[PBEsol] TiVTc4 in P4/mmm, (213) surface: surface energy per unit area = 3.17 J/m²
[r²SCAN+rVV10] SiPF7 in R3m, (11-23) surface: surface energy per unit area = 0.10 J/m²
[r2SCAN] Ge3O3N2 in Cmc21, no. 36, (010)-oriented surface: surface energy per unit area = 1.12 J/m²
[r²SCAN+rVV10] KPb4LaSe6 in I41/amd, no. 141, (001)-oriented surface: surface energy per unit area = 0.44 J/m²
[r²SCAN+rVV10] vacancy-ordered double perovskite Cs2TeBr6 in Fm-3m, (100) surface: surface energy per unit area = 0.26 J/m²
[r2SCAN] MgCdSi2As4 in I-4, (100) surface: surface energy per unit area = 0.92 J/m²
[r²SCAN+rVV10] ZrNiAl2 in Cmcm, no. 63, (041)-oriented surface, spin polarization neglected: surface energy per unit area = 2.19 J/m²
[r2SCAN] ZrMo2O8 in C2/c, (11-1) surface: surface energy per unit area = 0.61 J/m²
[r2SCAN] Be3WN4 in Pmn21, no. 31, (010)-oriented surface: surface energy per unit area = 1.01 J/m²
[r2SCAN] La9Al5S21 in R3, no. 146, (10-11)-oriented surface: surface energy per unit area = 0.71 J/m²
[r2SCAN] TaC (tantalum carbide) in P63/mmc, no. 194, (10-12)-oriented surface: surface energy per unit area = 2.41 J/m² [observed: TaC (phase not stated): mean surface energy 1.29 J/m² (1373 K)]
[r²SCAN+rVV10] Mg2TeSe in P63/mmc, (10-11) surface: surface energy per unit area = 0.61 J/m²
[r2SCAN] Zn2SiS2 in Cm, (201) surface (remark: may be polar): surface energy per unit area = 1.01 J/m²
[r2SCAN] Cs3AlO3 in C2/m, no. 12, (110)-oriented surface: surface energy per unit area = 0.25 J/m²
[r²SCAN+U] MoO (molybdenum monoxide) in P42/mmc, no. 131, (100)-oriented surface: surface energy per unit area = 1.20 J/m²
[r2SCAN] magnesium metagermanate ilmenite, (0001)-oriented surface: surface energy per unit area = 1.14 J/m²
[r²SCAN+rVV10] NbGeSb in P4/nmm, (001) surface: surface energy per unit area = 1.19 J/m²
[r²SCAN+U] Zn2Ni3O8 in P4332, no. 212, (111)-oriented surface, spin polarization neglected (remark: may be polar): surface energy per unit area = 1.63 J/m²
[r2SCAN] Ta3N in R-3c, no. 167, (11-20)-oriented surface: surface energy per unit area = 2.81 J/m²
[r2SCAN] ZnBe3Te4 in I212121, no. 24, (110)-oriented surface: surface energy per unit area = 0.40 J/m²
[r2SCAN] Li2In3Sn3 in Imm2, no. 44, (010)-oriented surface (remark: perhaps lowered by a distortion): surface energy per unit area = 0.64 J/m²
[r²SCAN+rVV10] Cu5GaTe4 in I-42m, no. 121, (114)-oriented surface (remark: perhaps lowered by a distortion): surface energy per unit area = 0.24 J/m²
[r²SCAN+rVV10] NiPtSe2Br2 in P-3m1, no. 164, (10-16)-oriented surface: surface energy per unit area = 0.51 J/m²
[r2SCAN] MgGeN2 in I-42d, (110) surface: surface energy per unit area = 1.94 J/m²